Simulation summary

Task: estimate the r²SCAN result for AlFe2Mo (Fm-3m).
Answer: density 7.51 g/cm³, energy above competing phases 91 meV/atom, cohesive energy 4.75 eV/atom and states at Fermi level 0.54 per eV per atom

Q: What does r²SCAN give for Ga2NiS4Zn (I-4)?
A: The density is 4.40 g/cm³, the energy above competing phases is 119 meV/atom and the cohesive energy is 3.63 eV/atom.

Q: What does r²SCAN+rVV10 give for CTa (P6_3/mmc)?
A: The density is 13.76 g/cm³, the cohesive energy is 8.39 eV/atom and the states at Fermi level is 0.34 per eV per atom.
In the lab, CTa (NaCl-type, Fm-3m) shows a cohesive energy of 8.485 eV per atom. In the lab, CTa (cubic, Fm-3m) shows a density of 14.5 g/cm³ (293 K).

Task: estimate the r²SCAN+rVV10 result for B28O41Cl2 (C2).
Answer: density 2.41 g/cm³, energy above competing phases 30 meV/atom and cohesive energy 6.67 eV/atom

Task: estimate the r²SCAN result for double perovskite Ba2NbO6Tm.
Answer: density 7.09 g/cm³ and energy above competing phases -82 meV/atom

Task: estimate the r²SCAN+rVV10 result for Se4TiTl4 (P2_1/c).
Answer: density 7.20 g/cm³, energy above competing phases -27 meV/atom and cohesive energy 3.55 eV/atom

Task: estimate the GGA-PBE result for GeHf3O8 (P-43m).
Answer: density 9.32 g/cm³, energy above competing phases 14 meV/atom and cohesive energy 6.98 eV/atom

Task: estimate the r²SCAN+U result for Br3MnRb (P6_3/mmc).
Answer: density 3.93 g/cm³ and energy above competing phases -14 meV/atom
When Br3MnRb (P63/mmc) is measured, the density is 4 g/cm³ (CsNiCl3 type, X-ray diffraction).

Task: estimate the r²SCAN result for O6OsPbScSr (Cm).
Answer: density 8.06 g/cm³, energy above competing phases 2 meV/atom and cohesive energy 5.72 eV/atom

Task: estimate the r²SCAN+rVV10 result for teepleite (BClH4Na2O4).
Answer: density 2.17 g/cm³, energy above competing phases -4 meV/atom and cohesive energy 4.29 eV/atom
Experiment gives it a density of 2.076 g/cm³ (teepleite, measured specific gravity).

Task: estimate the r²SCAN+U result for CuNa2NiO4 (C2/m).
Answer: density 4.66 g/cm³ and energy above competing phases 27 meV/atom

Q: What does r²SCAN give for Hf3Ti5Al4 (P-3m1)?
A: The density is 6.91 g/cm³, the cohesive energy is 5.08 eV/atom and the states at Fermi level is 0.91 per eV per atom.

Q: What does r²SCAN give for AgCuF3 (C2/c)?
A: The density is 6.13 g/cm³, the energy above competing phases is -22 meV/atom and the cohesive energy is 3.46 eV/atom.

Q: What does GGA-PBEsol give for H6TcZr2 (I4/mmm)?
A: The density is 6.56 g/cm³ and the states at Fermi level is 0.25 per eV per atom.

Task: estimate the r²SCAN+rVV10 result for Cu5S8Ta2 (I-4m2).
Answer: density 5.36 g/cm³, energy above competing phases 37 meV/atom, cohesive energy 4.81 eV/atom and states at Fermi level 0.51 per eV per atom

Q: What does r²SCAN give for K7CaYFe (R-3m)?
A: The density is 1.33 g/cm³, the energy above competing phases is 82 meV/atom and the cohesive energy is 1.60 eV/atom.

Q: What does r²SCAN+rVV10 give for I2Pb (Pnma)?
A: The density is 6.68 g/cm³, the energy above competing phases is 40 meV/atom and the cohesive energy is 2.70 eV/atom.
As measured, I2Pb (2H, P-3m1) has a density of 6.16 g/cm³. As measured, I2Pb (P-3m1) has a cohesive energy of 139.7 kcal/mol.

Task: estimate the HSE06 result for Sr2HoTaO6 (P21/c).
Answer: density 7.34 g/cm³ and energy above competing phases -38 meV/atom

Q: What does r²SCAN give for B4Ge2Mo5Ti5 (I4)?
A: The density is 7.26 g/cm³, the energy above competing phases is 29 meV/atom, the cohesive energy is 5.89 eV/atom and the states at Fermi level is 0.46 per eV per atom.

Q: What does r²SCAN give for Cu3KO12V4 (Im-3)?
A: The density is 5.41 g/cm³, the energy above competing phases is 75 meV/atom, the cohesive energy is 5.27 eV/atom and the states at Fermi level is 0.24 per eV per atom.

Q: What does r²SCAN give for HO2Rh (Pnnm) (non-spin-polarized)?
A: The density is 6.91 g/cm³ and the cohesive energy is 4.38 eV/atom.

Task: estimate the GGA-PBE result for Fe3V (Fm-3m).
Answer: density 7.79 g/cm³, energy above competing phases -31 meV/atom, cohesive energy 5.16 eV/atom and states at Fermi level 0.56 per eV per atom

Task: estimate the r²SCAN+U result for CrNbO6Sr2 (Fm-3m).
Answer: density 5.63 g/cm³ and energy above competing phases -64 meV/atom

Q: What does r²SCAN give for AuFe2Mn (Pmma)?
A: The density is 10.61 g/cm³, the cohesive energy is 4.03 eV/atom and the states at Fermi level is 0.579 per eV per atom.

Task: estimate the r²SCAN result for RbFeMo2O8 (P-3m1).
Answer: density 3.65 g/cm³, energy above competing phases -6 meV/atom and cohesive energy 5.37 eV/atom

Q: What does HSE06 give for Cu4Mn7O16 (C2/m)?
A: The density is 5.27 g/cm³.

Q: What does r²SCAN give for Li4Ni3FeO8 (C2/m)?
A: The density is 4.73 g/cm³, the energy above competing phases is 21 meV/atom, the cohesive energy is 4.60 eV/atom and the states at Fermi level is 0.06 per eV per atom.

Q: What does r²SCAN give for CuSeTl (Cmcm)?
A: The density is 7.07 g/cm³, the energy above competing phases is 93 meV/atom and the cohesive energy is 3.07 eV/atom.

Q: What does r²SCAN give for MgZrSe2 (P63/mmc)?
A: The density is 5.60 g/cm³, the energy above competing phases is 82 meV/atom and the cohesive energy is 4.55 eV/atom.

Task: estimate the r²SCAN+rVV10 result for LiLuSrTe3 (Cmcm).
Answer: density 6.11 g/cm³ and cohesive energy 4.23 eV/atom

Task: estimate the r²SCAN result for Tm2In (P63/mmc).
Answer: density 9.39 g/cm³, energy above competing phases -7 meV/atom and states at Fermi level 0.99 per eV per atom

Q: What does r²SCAN give for N2Zn3 (P6/mmm)?
A: The density is 2.73 g/cm³ and the cohesive energy is 2.48 eV/atom.
Measurements on N2Zn3 (cubic D5_3 type, Ia-3) find a density of 6.22 g/cm³.